{"compound": "Ta4NiGe", "space_group": "I422", "method": "DFT (r2SCAN)", "degree of current spin polarization (negative when minority-spin dominated) [%]": 0.0, "minimum plasma energy ħω_p over all directions [eV]": 1.83, "ω_p (maximum over directions) [eV]": 2.36, "ρλ [10⁻¹⁶ Ω m²]": 31.2, "best-axis resistivity scaling figure of merit ρ_0 × λ [10⁻¹⁶ Ω m²]": 22.6, "ρλ along the worst axis [10⁻¹⁶ Ω m²]": 38.5}